Calculated properties

In experiments on SiO2 (amorphous), the ionisation energy is 9.4 eV. At the HSE06@PBE level, the (110) facet of stishovite (silicon(IV) oxide) (slab thickness = 5.9 Å) shows an IP of 9.51 eV.

At the PBE level, monoclinic Nb2AsP(010) (Pc) (slab thickness = 14.3 Å) shows an IP of 4.01 eV.